Calculated properties

| Compound | Space group | Method | Remark | Result |
|---|---|---|---|---|
| IrCo | P-6m2 | DFT (r2SCAN) | - | elongation of the equilibrium shape 1; flatness of the equilibrium shape 1.02; share of the equilibrium shape on its main form of face 36 %; mean surface energy of the equilibrium shape 2.468 J/m²; formation energy of a 5 nm particle 0.262 eV per atom; sphericity of the equilibrium shape 0.95 |
| Cu3Zr4 | I4/mmm | DFT (r2SCAN) | - | elongation of the equilibrium shape 1; flatness of the equilibrium shape 1.08; share of the equilibrium shape on its main form of face 39.8 %; mean surface energy of the equilibrium shape 1.80 J/m²; formation energy of a 5 nm particle 0.137 eV per atom; sphericity of the equilibrium shape 0.96 |
| Ga3RuSm3 | C2/m | r²SCAN+rVV10 | - | elongation of the equilibrium shape 1.05; flatness of the equilibrium shape 1.266; share of the equilibrium shape on its main form of face 28 %; mean surface energy of the equilibrium shape 1.27 J/m²; formation energy of a 5 nm particle -0.419 eV per atom; sphericity of the equilibrium shape 0.92 |
| Ba5Si8O21 | C2/c | DFT (r2SCAN) | with most of the surface rearranged | elongation of the equilibrium shape 1.005; flatness of the equilibrium shape 1.25; share of the equilibrium shape on its main form of face 30 %; mean surface energy of the equilibrium shape 0.96 J/m²; formation energy of a 5 nm particle -3.065 eV per atom; sphericity of the equilibrium shape 0.89 |
| Ag2CeTl2Te4 | C2/m | r²SCAN+rVV10 | - | elongation of the equilibrium shape 1.14; flatness of the equilibrium shape 1.625; share of the equilibrium shape on its main form of face 34 %; mean surface energy of the equilibrium shape 0.40 J/m²; formation energy of a 5 nm particle -0.560 eV per atom; sphericity of the equilibrium shape 0.87 |
| Sc2Te | Pnma | r²SCAN+rVV10 | - | elongation of the equilibrium shape 1.02; flatness of the equilibrium shape 1.169; share of the equilibrium shape on its main form of face 17 %; mean surface energy of the equilibrium shape 1.16 J/m²; formation energy of a 5 nm particle -0.737 eV per atom; sphericity of the equilibrium shape 0.96 |
| Pt2Sc7Te2 | Imm2 | r²SCAN+rVV10 | - | elongation of the equilibrium shape 1.36; flatness of the equilibrium shape 1.01; share of the equilibrium shape on its main form of face 39 %; mean surface energy of the equilibrium shape 1.176 J/m²; formation energy of a 5 nm particle -0.854 eV per atom; sphericity of the equilibrium shape 0.93 |
| Ru7W | P-6m2 | DFT (r2SCAN) | - | elongation of the equilibrium shape 1; flatness of the equilibrium shape 1.03; share of the equilibrium shape on its main form of face 34 %; mean surface energy of the equilibrium shape 3.09 J/m²; formation energy of a 5 nm particle 0.295 eV per atom; sphericity of the equilibrium shape 0.95 |
| Zr5CuBi3 | P63/mcm | r²SCAN+rVV10 | - | elongation of the equilibrium shape 1.16; flatness of the equilibrium shape 1; share of the equilibrium shape on its main form of face 55 %; mean surface energy of the equilibrium shape 1.38 J/m²; formation energy of a 5 nm particle -0.272 eV per atom; sphericity of the equilibrium shape 0.93 |
| RhSmH3 | Cmcm | DFT (r2SCAN) | with most of the surface rearranged | elongation of the equilibrium shape 1.04; flatness of the equilibrium shape 1.389; share of the equilibrium shape on its main form of face 38 %; mean surface energy of the equilibrium shape 0.88 J/m²; formation energy of a 5 nm particle -0.597 eV per atom; sphericity of the equilibrium shape 0.87 |
| HfZr3C2 | P-3m1 | DFT (r2SCAN) | - | elongation of the equilibrium shape 1; flatness of the equilibrium shape 1.555; mean surface energy of the equilibrium shape 1.90 J/m²; formation energy of a 5 nm particle -0.428 eV per atom |
| ThPrN2 | P4/mmm | DFT (r2SCAN) | - | elongation of the equilibrium shape 1; flatness of the equilibrium shape 1.02; share of the equilibrium shape on its main form of face 59 %; mean surface energy of the equilibrium shape 1.06 J/m²; formation energy of a 5 nm particle -1.485 eV per atom; sphericity of the equilibrium shape 0.83 |
| Ti8ON7 | Fm-3m | DFT (r2SCAN) | - | elongation of the equilibrium shape 1; flatness of the equilibrium shape 1; mean surface energy of the equilibrium shape 1.532 J/m²; formation energy of a 5 nm particle -1.913 eV per atom |
| Cu2Ba3O5 | Immm | DFT (r2SCAN) | - | elongation of the equilibrium shape 1.14; flatness of the equilibrium shape 1.445; share of the equilibrium shape on its main form of face 41 %; mean surface energy of the equilibrium shape 0.61 J/m²; formation energy of a 5 nm particle -1.946 eV per atom; sphericity of the equilibrium shape 0.86 |
| Ni3(AsO4)2 (trinickel bis(arsenate)) | Cmce | DFT (r2SCAN) | - | elongation of the equilibrium shape 1.02; flatness of the equilibrium shape 1.05; share of the equilibrium shape on its main form of face 31 %; mean surface energy of the equilibrium shape 1.173 J/m²; formation energy of a 5 nm particle -1.222 eV per atom; sphericity of the equilibrium shape 0.96 |
| InNdBaO4 | P2_1/c | DFT (r2SCAN) | - | elongation of the equilibrium shape 1.005; flatness of the equilibrium shape 1.04; share of the equilibrium shape on its main form of face 27 %; mean surface energy of the equilibrium shape 1.04 J/m²; formation energy of a 5 nm particle -2.666 eV per atom; sphericity of the equilibrium shape 0.93 |
| NbBa2O4 | I4/mmm | r²SCAN+rVV10 | - | elongation of the equilibrium shape 1; flatness of the equilibrium shape 1.57; share of the equilibrium shape on its main form of face 43 %; mean surface energy of the equilibrium shape 0.879 J/m²; formation energy of a 5 nm particle -2.971 eV per atom; sphericity of the equilibrium shape 0.86 |
| Mo2W3Nb2 | R-3m | DFT (r2SCAN) | - | elongation of the equilibrium shape 1; flatness of the equilibrium shape 1; mean surface energy of the equilibrium shape 3.22 J/m²; formation energy of a 5 nm particle 0.316 eV per atom; sphericity of the equilibrium shape 0.96 |
| chalcopyrite SnBeAs2 | - | r²SCAN+rVV10 | - | elongation of the equilibrium shape 1.018; flatness of the equilibrium shape 1; share of the equilibrium shape on its main form of face 31 %; mean surface energy of the equilibrium shape 1.02 J/m²; formation energy of a 5 nm particle -0.082 eV per atom; sphericity of the equilibrium shape 0.97 |
| AlFe8 | I4/mmm | DFT (r2SCAN) | - | elongation of the equilibrium shape 1.01; flatness of the equilibrium shape 1; mean surface energy of the equilibrium shape 2.35 J/m²; formation energy of a 5 nm particle 0.154 eV per atom; sphericity of the equilibrium shape 0.97 |
| MnCoGa | I4mm | DFT (r2SCAN) | - | elongation of the equilibrium shape 1; flatness of the equilibrium shape 1.049; share of the equilibrium shape on its main form of face 39 %; mean surface energy of the equilibrium shape 1.67 J/m²; formation energy of a 5 nm particle -0.083 eV per atom; sphericity of the equilibrium shape 0.92 |
| MnHfSb2 | P-3m1 | DFT (r2SCAN) | - | elongation of the equilibrium shape 1; flatness of the equilibrium shape 1.09; share of the equilibrium shape on its main form of face 51 %; mean surface energy of the equilibrium shape 0.85 J/m²; formation energy of a 5 nm particle -0.277 eV per atom; sphericity of the equilibrium shape 0.91 |
| RhNiSb6 | C2/m | DFT (r2SCAN) | - | elongation of the equilibrium shape 1.01; flatness of the equilibrium shape 1.004; share of the equilibrium shape on its main form of face 18 %; mean surface energy of the equilibrium shape 0.70 J/m²; formation energy of a 5 nm particle -0.131 eV per atom; sphericity of the equilibrium shape 0.93 |
| HfTi2P | Cmcm | DFT (r2SCAN) | - | elongation of the equilibrium shape 1.07; flatness of the equilibrium shape 1.02; share of the equilibrium shape on its main form of face 18.8 %; mean surface energy of the equilibrium shape 2.23 J/m²; formation energy of a 5 nm particle -0.656 eV per atom; sphericity of the equilibrium shape 0.97 |